r²SCAN+rVV10 predicts that the band of the O-H stretch of OH bonded to Zn (one mode per cell) at the reacting site before the step Zn-O-H* + Hf(NMe2)4 → Zn-O-Hf(NMe2)3* + HNMe2 (earlier: ZnMe2 binds at O-H and loses Me as CH4, then H2O replaces the grafted group's Me with OH, releasing CH4) on hydroxylated (101) face of α-cristobalite SiO$_{2}$ with 4.9 OH nm⁻² present as single silanols (cell area 1.6 nm²) (remark: not checked against measurements) has an I$_{IR}$ per cell (E ⊥ surface) of 4.0 km/mol.